Computed values

crystal	symmetry	case	method	work function [eV]
Pd3In(311) surface	Pm-3m	t_film = 4.8 Å	DFT-HSE06	4.56